Computed values

* ordered GeAs0.5P0.5 [Aem2], 4 + 4 superlattice: r2SCAN meta-GGA mean bond length at the As site for 5-fold coordination 2.603 Å